Simulation summary

Formula & Space group & Case & Theory & Remark & Result & experiment \\
\hline
SnSi4CGe4 & R3m & - & PET-MAD-S 1.6 (machine-learned potential) & - & Voigt–Reuss–Hill shear modulus 41.80 GPa; Hill-averaged Young's modulus 107.0 GPa; C11 127.5 GPa; C12 56.78 GPa; C13 46.13 GPa; C33 180.8 GPa & - \\
TiSi2 & Fm-3m & - & PBE & - & theoretical energy band gap 0.00 eV & TiSi2 (ε): band gap = 0 eV (metallic, no gap) \\
Cr2WMoN4 & P3m1 & ε_biax = -3% in the (0001) plane & r2SCAN & - & theoretical energy band gap 0.00 eV & - \\
Hg3SeTe2 & P3m1 & using the Cd3SeTe2 cell parameters & LDA & without LO-TO splitting & highest optical phonon frequency at Γ 174 cm-1 & - \\
BaHgAsF & P4/nmm & - & PBEsol & without LO-TO splitting & highest optical phonon frequency at Γ 238 cm-1 & - \\
matlockite-type BaFCl & P4/nmm & at 3 GPa & r2SCAN & - & electron effective mass m* 0.53 m_e & - \\
Ni2GeSi & Pmm2 & - & PBE & - & density of states N(E) averaged over approximately EF ± 0.2 eV 0.476 states/eV per atom; mean Fermi speed 5.227 10⁵ m/s & - \\
YIn3N4 & Pmmm & - & PBEsol & - & heat of formation -0.36 eV atom⁻¹ & - \\
SiGe & I-4m2 & +3% [110] uniaxial strain, lateral dimensions fixed & PBEsol & - & total energy per atom referenced to zero strain 7.678 meV atom⁻¹; axial stress under uniaxial loading (tensile positive) 3.957 GPa & - \\
Ga4TeSe3 & P3m1 & ε_biax = -1% in the (0001) plane & PBE+D3(BJ) & - & V/N 25.5 Å³ per atom & - \\
PbCd2S3 & Cmmm & - & PBEsol & - & theoretical density 6.034 g/cm^3; average nearest-neighbor distance ⟨dNN⟩ 2.610 Å; unit-cell parameter a 5.138 Å; length of lattice vector b 14.89 Å; unit cell dimension c 3.801 Å; mean distance d_avg of the 8 nearest atoms from the Pb site 3.130 Å & - \\
hexagonal close-packed Ru & - & -2.4% (10-10) biaxial strain, out-of-plane dimension fixed & GFN1-xTB (tight binding) & - & total energy per atom referenced to zero strain 28.91 meV atom⁻¹; avg. in-plane stress (+ = tension) -15.62 GPa & - \\
alpha-NaS & - & pressurized to 1 GPa & PBE & - & unit-cell parameter a 7.583 Å; unit cell dimension c 5.322 Å; theoretical density 2.070 g/cm^3; average nearest-neighbor distance ⟨dNN⟩ 2.507 Å; shortest S–neighbor distance in the first coordination shell 2.131 Å; longest S–neighbour distance in the first coordination sphere 2.151 Å & NaS (α, Na2O2 type, P-62m) at ambient pressure: a = 7.629, c = 5.394 Å (X-ray diffraction), density = 2.01 g/cm³ \\
Sr2ZrTiO6 & I4/m & ε_biax = -0.75% in the (001) plane & rigid-ion Morse (force field) & - & total energy per atom referenced to zero strain 1.220 meV atom⁻¹; avg. in-plane stress (+ = tension) -2.005 GPa & - \\
Pd2GeSi & P21 & ε_biax = -1.5% in the (100) plane & PBEsol & - & longest Pd–neighbour distance in the first coordination sphere 3.115 Å; strain along the (100) plane normal 2.079 % & - \\
Ga4TeSeS2 & P3m1 & - & optB86b-vdW & - & theoretical minimum direct band gap 0.311 eV & - \\
HgZnTe2 & P3m1 & +0.75% biaxial strain in the (0001) plane & PET-OMAD-S (machine-learned potential) & - & total energy per atom referenced to zero strain 0.852 meV atom⁻¹; avg. in-plane stress (+ = tension) 0.581 GPa & - \\
zinc-blende AlSb & - & - & PBE & - & theoretical minimum direct band gap 1.322 eV & smallest direct gap = 2.22 eV (zincblende, 298 K, electroreflectance) \\
HfCoSi & F-43m & - & PET-OMat-S (machine-learned potential) & - & compression modulus 144 GPa & - \\
InScN2 & R3m & using the InAlN2 cell parameters & PBEsol & - & average nearest-neighbor distance ⟨dNN⟩ 2.013 Å; mean distance d_avg of the 4 nearest atoms from the Sc site 2.003 Å & - \\
BaSrRuTiO6 & F-43m & - & MACE-MPA-0 (machine-learned potential) & - & V/N 12.9 Å³ per atom & - \\
GeSSe & - & sheet, on the lattice of HfSSe & HSE06 & doubtful & CBM depth below vacuum 5.96 eV & - \\
AuGaOTe & R3m & pressurized to 2 GPa & LDA & - & unit-cell parameter a 3.040 Å; unit cell dimension c 25.80 Å; theoretical density 9.899 g/cm^3; average nearest-neighbor distance ⟨dNN⟩ 2.457 Å & - \\
PbSi3C3Sn & P3m1 & +4.5% [1-100]/[0001] shear strain & r²SCAN+rVV10 & - & density of states N(E) averaged over approximately EF ± 0.2 eV 0.183 states/eV per atom & - \\